Calculated properties

Within SevenNet-l3i5 (machine-learned potential), the (010) surface of NbV [Cmmm] (13.9 Å film) is found to have a specific surface energy of 1.7 J m-2.

Zn substituting for Mg in a sheet of MgI2 (1 in 12) was studied in AM05, where its ionization potential equals 6.4 eV.

Within PBEsol, the neutral O interstitial in SnTaS2 [P63/mmc, no. 194] (32-atom cell) is found to have a maximum atomic displacement in the host lattice of 0.320 Å.

Within MACE-MPA-0 (machine-learned potential), PbCsBr2Cl [P4/mmm, no. 123] is found to have an elastic-constant Debye temperature TD of 135.6 K.

Within PBEsol, CdMgS2O8 [Amm2, no. 38] is found to have a formation energy of -1.7 eV atom⁻¹.

Within r2SCAN+D3(BJ)-ATM, Ga2PSb [I-42d, no. 122] is found to have an ε(0) of 14.

ZnCdO2 [R3m, no. 160] was studied in MACE-MPA-0+D3(BJ) (machine-learned potential), where its volume per atom equals 14 Å3/atom.

Within r2SCAN, the (0001) SnMn3 surface [P63/mmc, no. 194] (8.6 Å film) (remark: doubtful: it includes the strain energy of another functional's geometry) is found to have a specific surface energy of 0.9 J m-2.